the reaction Ru(tmm)(CO)3* → Ru(tmm)(CO)2* + CO* on Ru(0001) precovered with 1.9 tmm per nm², 1.59 nm² cell, tmm: trimethylenemethane by harmonic transition-state theory on optB88-vdW//rev-vdW-DF2 (remark: the same calculation in rev-vdW-DF2 missed its lab check on clean surfaces' barriers; may be too fast, as any rise to the separated fragments isn't counted) → log10 of the forward rate constant in s⁻¹ (200 °C) 11.7, log10 of the forward rate constant in s⁻¹ (300 °C) 11.8, log10 of the forward rate constant in s⁻¹ (400 °C) 12.0, log10 of the reaction probability per collision from the gas (300 °C, if the layer doesn't block it) 0.0